zincblende GeC
functional: PET-OMat-S (machine-learned potential)
energy of mixing from C and Ge in the Fd-3m structure: 366.0 meV/atom

tetragonal GeC3 (space group No. 115)
functional: PBE
remark: doubtful: the cell and its end members may not have kept one structure
energy of mixing from C and Ge in the Fd-3m structure: 834.3 meV/atom

cubic Ge7C (space group No. 215)
functional: WC
remark: doubtful: it includes the strain energy of another functional's geometry
energy of mixing from C and Ge in the Fd-3m structure: 303.6 meV/atom